Computed values

rhombohedral GeNiO$_3$ (0001) in R$\bar{3}$, rhombohedral, film thickness 13.6 Å; GGA-PBEsol; surface energy: 0.83 J/m2
FeN2 in Pnnm, (010) surface, 11.4 Å film; MACE-MPA-0 (machine-learned potential); surface energy: 1.17 J/m2
EuIrSn2 in Cmcm, (001) surface, 3.7 Å film; HISS (remark: doubtful: it includes the strain energy of another functional's geometry); surface energy: 1.13 J/m2
monoclinic Se$_4$Sn$_5$ (010) in P2$_1$/c, monoclinic, film thickness 5.7 Å; LDA (remark: doubtful: it includes the strain energy of another functional's geometry); surface energy: 0.53 J/m2